Computed values

Calculations on TbPt2Si (space group Pnma) with r²SCAN yield a reflectance at a wavelength of 450 nm of 48 %, a reflectance at a wavelength of 550 nm of 52 %, a reflectance at a wavelength of 633 nm of 51 % and a reflectance at a wavelength of 650 nm of 51 %.

With r2SCAN+rVV10, we obtain for Ac2RhCl (space group R-3m, #166) a reflectance at a wavelength of 450 nm of 32 %, a reflectance at a wavelength of 550 nm of 30 %, a reflectance at a wavelength of 633 nm of 34 % and a reflectance at a wavelength of 650 nm of 36 %.

With r²SCAN, we obtain for ordered YIn$_{0.75}$Al$_{0.25}$ (space group P4/mmm) a reflectance at a wavelength of 450 nm of 62 %, a reflectance at a wavelength of 550 nm of 60 %, a reflectance at a wavelength of 633 nm of 61 % and a reflectance at a wavelength of 650 nm of 61 %.

With r²SCAN, we obtain for ordered Mg$_{0.5}$Zn$_{0.5}$ (space group Pmma) a reflectance at a wavelength of 450 nm of 84 %, a reflectance at a wavelength of 550 nm of 79 %, a reflectance at a wavelength of 633 nm of 84 % and a reflectance at a wavelength of 650 nm of 85 %.

With r²SCAN, we obtain for CsCmO$_{3}$ (space group Pm$\bar{3}$m) a reflectance at a wavelength of 450 nm of 4 %, a reflectance at a wavelength of 550 nm of 35 %, a reflectance at a wavelength of 633 nm of 55 % and a reflectance at a wavelength of 650 nm of 56 %.

Calculations on LaCuAgZn3 (space group P-6m2) with r²SCAN yield a reflectance at a wavelength of 450 nm of 59 %, a reflectance at a wavelength of 550 nm of 62 %, a reflectance at a wavelength of 633 nm of 58 % and a reflectance at a wavelength of 650 nm of 60 %.

Calculations on SrRh$_{2}$SnAs (space group P4/nmm) with r²SCAN yield a reflectance at a wavelength of 450 nm of 42 %, a reflectance at a wavelength of 550 nm of 51 %, a reflectance at a wavelength of 633 nm of 55 % and a reflectance at a wavelength of 650 nm of 56 %.

With r²SCAN, we obtain for La4NiZn (space group F-43m) a reflectance at a wavelength of 450 nm of 61 %, a reflectance at a wavelength of 550 nm of 67 %, a reflectance at a wavelength of 633 nm of 70 % and a reflectance at a wavelength of 650 nm of 70 %.

Calculations on BaAg$_{4}$Sb$_{3}$ (space group P4/mmm) with r2SCAN+rVV10 yield a reflectance at a wavelength of 450 nm of 47 %, a reflectance at a wavelength of 550 nm of 42 %, a reflectance at a wavelength of 633 nm of 38 % and a reflectance at a wavelength of 650 nm of 38 %.

With r²SCAN, we obtain for Sr$_{5}$Ag$_{2}$Sn (space group I4/mcm) a reflectance at a wavelength of 450 nm of 46 %, a reflectance at a wavelength of 550 nm of 52 %, a reflectance at a wavelength of 633 nm of 56 % and a reflectance at a wavelength of 650 nm of 57 %.

Calculations on Ca$_{4}$InSn$_{3}$ (space group Pmm2) with r²SCAN yield a reflectance at a wavelength of 450 nm of 48 %, a reflectance at a wavelength of 550 nm of 49 %, a reflectance at a wavelength of 633 nm of 42 % and a reflectance at a wavelength of 650 nm of 41 %.

Calculations on VRh$_{4}$Pt (space group Cmmm) with r²SCAN yield a reflectance at a wavelength of 450 nm of 75 %, a reflectance at a wavelength of 550 nm of 75 %, a reflectance at a wavelength of 633 nm of 76 % and a reflectance at a wavelength of 650 nm of 77 %.

Calculations on WFe$_{4}$Ni (space group F$\bar{4}$3m) with r²SCAN yield a reflectance at a wavelength of 450 nm of 55 %, a reflectance at a wavelength of 550 nm of 60 %, a reflectance at a wavelength of 633 nm of 62 % and a reflectance at a wavelength of 650 nm of 63 %.

Calculations on V$_{6}$GeAs (space group Pm$\bar{3}$) with r²SCAN yield a reflectance at a wavelength of 450 nm of 60 %, a reflectance at a wavelength of 550 nm of 61 %, a reflectance at a wavelength of 633 nm of 61 % and a reflectance at a wavelength of 650 nm of 60 %.

Calculations on Ca$_{2}$Os$_{2}$I (space group P6$_{3}$/mmc) with r2SCAN+rVV10 yield a reflectance at a wavelength of 450 nm of 26 %, a reflectance at a wavelength of 550 nm of 28 %, a reflectance at a wavelength of 633 nm of 29 % and a reflectance at a wavelength of 650 nm of 31 %.

With r²SCAN, we obtain for Sc3ZnC2 (space group P63/mmc) a reflectance at a wavelength of 450 nm of 46 %, a reflectance at a wavelength of 550 nm of 53 %, a reflectance at a wavelength of 633 nm of 53 % and a reflectance at a wavelength of 650 nm of 54 %.

Calculations on Ti$_{3}$GaC$_{2}$ MAX phase with r²SCAN yield a reflectance at a wavelength of 450 nm of 49 %, a reflectance at a wavelength of 550 nm of 50 %, a reflectance at a wavelength of 633 nm of 49 % and a reflectance at a wavelength of 650 nm of 50 %.

Calculations on Li$_{2}$FeRh$_{3}$O$_{8}$ (space group R$\bar{3}$m) with r2SCAN+U yield a reflectance at a wavelength of 450 nm of 23 %, a reflectance at a wavelength of 550 nm of 20 %, a reflectance at a wavelength of 633 nm of 18 % and a reflectance at a wavelength of 650 nm of 18 %.

Calculations on ZrMnSi (space group P$\bar{6}$2m) with r²SCAN yield a reflectance at a wavelength of 450 nm of 44 %, a reflectance at a wavelength of 550 nm of 53 %, a reflectance at a wavelength of 633 nm of 54 % and a reflectance at a wavelength of 650 nm of 54 %.

Calculations on MgAg$_{2}$Ga (space group Fm$\bar{3}$m) with r²SCAN yield a reflectance at a wavelength of 450 nm of 66 %, a reflectance at a wavelength of 550 nm of 61 %, a reflectance at a wavelength of 633 nm of 55 % and a reflectance at a wavelength of 650 nm of 53 %.

Calculations on YRh$_{4}$Bi (space group F$\bar{4}$3m) with r²SCAN yield a reflectance at a wavelength of 450 nm of 55 %, a reflectance at a wavelength of 550 nm of 64 %, a reflectance at a wavelength of 633 nm of 69 % and a reflectance at a wavelength of 650 nm of 69 %.

Calculations on Ca$_{8}$Mg$_{2}$Au (space group C2/m) with r²SCAN yield a reflectance at a wavelength of 450 nm of 55 %, a reflectance at a wavelength of 550 nm of 67 %, a reflectance at a wavelength of 633 nm of 70 % and a reflectance at a wavelength of 650 nm of 70 %.

With r²SCAN, we obtain for YVSi (space group P4/nmm) a reflectance at a wavelength of 450 nm of 47 %, a reflectance at a wavelength of 550 nm of 47 %, a reflectance at a wavelength of 633 nm of 52 % and a reflectance at a wavelength of 650 nm of 52 %.

With r²SCAN, we obtain for Ir$_{2}$Si (space group Fm$\bar{3}$m) a reflectance at a wavelength of 450 nm of 38 %, a reflectance at a wavelength of 550 nm of 74 %, a reflectance at a wavelength of 633 nm of 75 % and a reflectance at a wavelength of 650 nm of 79 %.

With r²SCAN, we obtain for GdNi$_{5}$ (space group P6/mmm) a reflectance at a wavelength of 450 nm of 58 %, a reflectance at a wavelength of 550 nm of 62 %, a reflectance at a wavelength of 633 nm of 62 % and a reflectance at a wavelength of 650 nm of 62 %.

Calculations on TbOsB2 (space group Pnma) with r²SCAN yield a reflectance at a wavelength of 450 nm of 44 %, a reflectance at a wavelength of 550 nm of 48 %, a reflectance at a wavelength of 633 nm of 48 % and a reflectance at a wavelength of 650 nm of 48 %.

Calculations on GeP (space group P$\bar{3}$m1) with r2SCAN+rVV10 yield a reflectance at a wavelength of 450 nm of 53 %, a reflectance at a wavelength of 550 nm of 52 %, a reflectance at a wavelength of 633 nm of 55 % and a reflectance at a wavelength of 650 nm of 56 %.

Calculations on NaTl (space group P63/mmc) with r²SCAN yield a reflectance at a wavelength of 450 nm of 61 %, a reflectance at a wavelength of 550 nm of 69 %, a reflectance at a wavelength of 633 nm of 67 % and a reflectance at a wavelength of 650 nm of 66 %.

With r²SCAN, we obtain for AcCd$_{5}$ (space group P6/mmm) a reflectance at a wavelength of 450 nm of 68 %, a reflectance at a wavelength of 550 nm of 69 %, a reflectance at a wavelength of 633 nm of 64 % and a reflectance at a wavelength of 650 nm of 63 %.

With r²SCAN, we obtain for Pt5In (space group C2/m) a reflectance at a wavelength of 450 nm of 59 %, a reflectance at a wavelength of 550 nm of 65 %, a reflectance at a wavelength of 633 nm of 69 % and a reflectance at a wavelength of 650 nm of 69 %.

With r²SCAN, we obtain for La$_{3}$CuAg$_{2}$ (space group P4/mmm) a reflectance at a wavelength of 450 nm of 48 %, a reflectance at a wavelength of 550 nm of 49 %, a reflectance at a wavelength of 633 nm of 51 % and a reflectance at a wavelength of 650 nm of 53 %.

Calculations on InMo$_{3}$Se$_{3}$ (space group P6$_{3}$/m) with r2SCAN+rVV10 yield a reflectance at a wavelength of 450 nm of 47 %, a reflectance at a wavelength of 550 nm of 50 %, a reflectance at a wavelength of 633 nm of 47 % and a reflectance at a wavelength of 650 nm of 46 %.